Computed values

Formula, Symmetry, System, Method, Remark, E_f [eV/atom]
ordered Hf0.6Zr0.4S0.4Se1.6, "Cm, monoclinic", "isolated sheet, 1L nanosheet", rVV10, -, -1.27
HfMg2O4, "C2/m, monoclinic", -, DFT (PBEsol), -, -3.01
Nb2IrAl3, P63/mmc, -, BEEF-vdW, -, -0.63
AlAuS2, "P2/c, monoclinic", -, HSE06 hybrid DFT, -, -0.79
titanium orthosilicate (TiSiO4), "F-43m, cubic", -, SevenNet-0 (machine-learned potential), -, -2.96
SnNa2Cl4, "Cmmm, orthorhombic", -, DFT-LDA, -, -1.60
CdLa3Mg2, "Amm2, orthorhombic", -, SCAN, doubtful: it includes the strain energy of another functional's geometry, -0.15
ordered Ir2Mg0.5Zn0.5Al, "I4/mmm, tetragonal", -, HSE06 hybrid DFT, doubtful: it includes the strain energy of another functional's geometry, -0.82
CoMo2B2, "Immm, orthorhombic", -, DFT (PBEsol), -, -0.56
vacancy-ordered double perovskite Rb2ZrCl6, Fm-3m, -, SevenNet-l3i5+D3(BJ) (machine-learned potential), -, -2.10
ordered Ba0.75Ca0.25Rh2In, "R-3m, rhombohedral", -, SevenNet-l3i5 (machine-learned potential), -, -0.31
NiLaN, "P4_2/mmc, tetragonal", -, MS0, -, -0.85